First-principles data

Task: estimate the harmonic transition-state theory on RPBE//rev-vdW-DF2 result for the reaction AlI3* → AlI2* + I* on Al-terminated γ-TiAl(110) precovered with 17.5 Al per nm² (cell cross-section 1.37 nm^2) (remark: may be too fast, as any rise to the separated fragments isn't counted).
Answer: log10 k_fwd (s⁻¹) at 200 °C 10.1, log10 k_fwd (s⁻¹) at 300 °C 10.5, log10 k_fwd (s⁻¹) at 400 °C 10.8 and log10 of the reactive sticking probability at 300 °C -0.1

Task: estimate the harmonic transition-state theory on rev-vdW-DF2 result for transfer of the cyclic CCHCHCHCH ligand from adsorbed Ir(cyclo[CCHCHCHCH])(CO)2 to the Ir(111) surface, giving Ir(CO)2* and cyclo[CCHCHCHCH]* (remark: this method missed its lab check on barriers; an adsorbate's ring lies on the surface, and has nearly left its metal).
Answer: log10 k_fwd (s⁻¹) at 200 °C 4.6, log10 k_fwd (s⁻¹) at 300 °C 6.2 and log10 k_fwd (s⁻¹) at 400 °C 7.4